When tetragonal FrNb$_{3}$O$_{10}$Ra$_{2}$ (P4/mmm, no. 123) is calculated with r2SCAN, the Nb–O nearest-neighbor distance is 1.75 angstrom, the Ra–O nearest-neighbor distance is 2.84 angstrom and the Fr–O nearest-neighbor distance is 3.25 angstrom.
We ran r2SCAN+rVV10 on C10H7ClN4O7 (P-1) and found that its H–O nearest-neighbor distance is 1.01 angstrom, its H–N nearest-neighbor distance is 1.04 angstrom, its C–H nearest-neighbor distance is 1.08 angstrom, its O–N nearest-neighbor distance is 1.22 angstrom, its C–O nearest-neighbor distance is 1.23 angstrom and its C–N nearest-neighbor distance is 1.30 angstrom.
When Zr3Au5 (P4/mmm) is calculated with r2SCAN, the Zr–Au nearest-neighbor distance is 2.90 angstrom.
We ran r2SCAN on tetragonal Hf$_{2}$SnTa (P4/mmm, no. 123) and found that its Hf–Ta nearest-neighbor distance is 2.97 angstrom and its Hf–Sn nearest-neighbor distance is 3.03 angstrom.
When tetragonal Hf$_{2}$In$_{4}$Y (I4/mmm, no. 139) is calculated with r2SCAN, the closest Hf–Hf contact distance is 2.98 angstrom, the closest In–In contact distance is 3.00 angstrom and the Y–In nearest-neighbor distance is 3.13 angstrom.
We ran r2SCAN on rhombohedral Ag$_{7}$Al$_{2}$Sr$_{3}$ (R-3m, no. 166) and found that its Ag–Al nearest-neighbor distance is 2.67 angstrom, its closest Ag–Ag contact distance is 2.92 angstrom, its Sr–Al nearest-neighbor distance is 3.39 angstrom and its Sr–Ag nearest-neighbor distance is 3.41 angstrom.
We ran r2SCAN+rVV10 on C13H17NO3 (P-1) and found that its H–O nearest-neighbor distance is 1.01 angstrom, its H–N nearest-neighbor distance is 1.02 angstrom, its C–H nearest-neighbor distance is 1.09 angstrom, its C–O nearest-neighbor distance is 1.23 angstrom and its closest C–C contact distance is 1.39 angstrom.
We ran r2SCAN+rVV10 on trigonal CdCl$_{6}$KLa (P-31c, no. 163) and found that its Cd–Cl nearest-neighbor distance is 2.64 angstrom, its La–Cl nearest-neighbor distance is 2.80 angstrom and its K–Cl nearest-neighbor distance is 3.09 angstrom.
We ran r2SCAN+rVV10 on rhombohedral B$_{2}$Cl$_{8}$CsLi (R-3, no. 148) and found that its B–Cl nearest-neighbor distance is 1.86 angstrom, its Li–Cl nearest-neighbor distance is 2.61 angstrom and its Cs–Cl nearest-neighbor distance is 3.51 angstrom.
When Y2MgZn2 (Cmmm) is calculated with r2SCAN, the closest Zn–Zn contact distance is 2.60 angstrom, the Mg–Zn nearest-neighbor distance is 2.90 angstrom and the Y–Zn nearest-neighbor distance is 3.03 angstrom.
When hexagonal Ag$_{6}$La$_{2}$Sr (P6/mmm, no. 191) is calculated with r2SCAN, the closest Ag–Ag contact distance is 2.75 angstrom, the La–Ag nearest-neighbor distance is 3.36 angstrom and the Sr–Ag nearest-neighbor distance is 3.37 angstrom.
When triclinic BaS$_{16}$V$_{10}$ (P-1, no. 2) is calculated with r2SCAN, the V–S nearest-neighbor distance is 2.28 angstrom and the Ba–S nearest-neighbor distance is 3.22 angstrom.
We ran r2SCAN+rVV10 on orthorhombic LiTe$_{2}$Tl$_{3}$ (Ibam, no. 72) and found that its Li–Te nearest-neighbor distance is 2.87 angstrom and its Tl–Te nearest-neighbor distance is 3.17 angstrom.
We ran r2SCAN on hexagonal GeHfIr (P-62m, no. 189) and found that its Ir–Ge nearest-neighbor distance is 2.58 angstrom and its Hf–Ir nearest-neighbor distance is 2.75 angstrom.
We ran r2SCAN+rVV10 on monoclinic In$_{2}$P$_{2}$Sr (P2$_{1}$/m, no. 11) and found that its In–P nearest-neighbor distance is 2.59 angstrom and its Sr–P nearest-neighbor distance is 3.02 angstrom.
When orthorhombic Ge$_{7}$Mn$_{2}$Y$_{3}$ (Cmmm, no. 65) is calculated with r2SCAN, the Mn–Ge nearest-neighbor distance is 2.35 angstrom and the Y–Ge nearest-neighbor distance is 3.02 angstrom.
When BiCd4O(BO3)3 (Cm) is calculated with r2SCAN, the B–O nearest-neighbor distance is 1.37 angstrom, the Cd–O nearest-neighbor distance is 2.25 angstrom and the Bi–O nearest-neighbor distance is 2.30 angstrom.
When monoclinic CoSi$_{2}$Ta$_{2}$ (C2/m, no. 12) is calculated with r2SCAN, the Co–Si nearest-neighbor distance is 2.20 angstrom and the Ta–Si nearest-neighbor distance is 2.58 angstrom.
We ran r2SCAN+U on Ba2Ni(BO3)2 (C2/m) and found that its B–O nearest-neighbor distance is 1.38 angstrom, its Ni–O nearest-neighbor distance is 2.10 angstrom and its Ba–O nearest-neighbor distance is 2.72 angstrom.
When orthorhombic AgPuS$_{4}$Sc (Imma, no. 74) is calculated with r2SCAN, the Ag–S nearest-neighbor distance is 2.56 angstrom, the Sc–S nearest-neighbor distance is 2.59 angstrom and the Pu–S nearest-neighbor distance is 2.68 angstrom.
When WFeIr6 (P4/mmm) is calculated with r2SCAN, the closest Ir–Ir contact distance is 2.71 angstrom, the W–Ir nearest-neighbor distance is 2.71 angstrom and the Fe–Ir nearest-neighbor distance is 2.72 angstrom.
We ran r2SCAN on tetragonal BaCoLa$_{2}$S$_{5}$ (I4/mcm, no. 140) and found that its Co–S nearest-neighbor distance is 2.26 angstrom, its La–S nearest-neighbor distance is 2.84 angstrom and its Ba–S nearest-neighbor distance is 3.40 angstrom.
We ran r2SCAN on CrMn2Ir5 (Pbam) and found that its Cr–Ir nearest-neighbor distance is 2.65 angstrom and its Mn–Ir nearest-neighbor distance is 2.67 angstrom.
We ran r2SCAN+rVV10 on C12H18AgN5O3S (Pmn2_1) and found that its N–H nearest-neighbor distance is 1.01 angstrom, its C–H nearest-neighbor distance is 1.08 angstrom, its C–N nearest-neighbor distance is 1.35 angstrom, its closest C–C contact distance is 1.38 angstrom, its O–S nearest-neighbor distance is 1.47 angstrom and its Ag–N nearest-neighbor distance is 2.34 angstrom.